Computed values

| formula | system | theory | remark | ΔH(298 K) of reaction [eV] |
|---|---|---|---|---|
| the reaction MoBr4(g) + 4/3 (CH3)2NNH2(g) → Mo(s) + 4/3 CH3NCH2(g) + 2/3 N2(g) + 4 HBr(g) | - | ωB97M-V with measured sublimation enthalpies | this method missed its lab check | -0.13 |
| reaction Rh(CH2CHCH2)3(g) + 3/4 CH3OH(g) → Rh(s) + 3 CH3CHCH2(g) + 3/4 CO(g) | - | ωB97M(2) with measured sublimation enthalpies | the same calculation in ωB97M-V missed its lab check | -1.02 |
| the reaction Ru(dmpd)2(g) + 3 CH3CH2OH(g) → Ru(s) + 3 CH3CHO(g) + 7 C2H4(g) | dmpd: 2,4-dimethylpentadienyl | ωB97M-V with measured sublimation enthalpies | this method missed its lab check | 4.12 |
| reaction Ir(MeCp)(cod)(g) + 4/11 (CH3)3CNH2(g) → Ir(s) + 1.886 cod(g) + 4/11 HCN(g) | cod: 1,5-cyclooctadiene | ωB97M(2) with measured sublimation enthalpies | the same calculation in ωB97M-V missed its lab check | 1.94 |